Simulation summary

compound	space group	system	functional	remark	result	measured
cubic SrTiO3	Pm-3m	Ca substituting for Sr, 1 in 8	DFT (r2SCAN)	doubtful: the cell's symmetry or starting geometry may have kept it from a lower structure	calculated largest spacing between adjacent energy levels near the Fermi level 2.268 eV; calculated HOMO-LUMO energy gap ΔE$_{HL}$ 2.268 eV	undoped SrTiO3 (Pm-3m): band gap 3.2 eV (298 K)
2Ha-TaSe$_2$	-	Ge dopant on a Ta site, 1-in-8 replacement	r2SCAN+D3(BJ)	-	lattice parameter along the a axis 3.480 angstrom; lattice constant c 12.96 angstrom; mean dopant-site bond length (CN = 6) 2.671 angstrom; atomic volume change ΔΩ/Ω$_0$ 1.732 %	-